Computed values

As₂O₃ in P2₁, evaluated at temperature T = 300 K / r²SCAN+rVV10 / median free path (heat carriers) 4.8 nm / median speed (heat carriers) 1.7 km/s / median lifetime (heat carriers) 2.8 ps